Simulation summary

compound  space group  case  method  theoretical smallest direct gap [eV]
InSb3Se2Te4  Pm  sheet, 1 layer  hybrid DFT (HSE06)  1.040
Hg2SSe  P3m1  (11-20) surface, 4.3 Å film  hybrid DFT (HSE06)  2.306
Pt2GeCO2(0 1 0) surface  Pc, No. 7  t_film = 10.8 Å  DFT (PBEsol)  0.680
Si5C(1 0 0) surface  I-4m2, No. 119  H-capped slab of thickness 5.4 Å  DFT (PBE)  0.319
BiSbSeTe2  P2/m, No. 10  isolated sheet, thickness of 2 layers  hybrid DFT (HSE06)  0.857
Ga3AlP2As2  R3m  (11-20) surface, 9.8 Å film  DFT (r2SCAN)  1.580
InGaSe2  R3m, No. 160  isolated sheet, 1-layer-thick film  HSE06@PBE  2.421
AlAs  -  (10-10) thin film, ≈14 Å thick, As → N substitution at the outermost As sites  hybrid DFT (HSE06)  1.628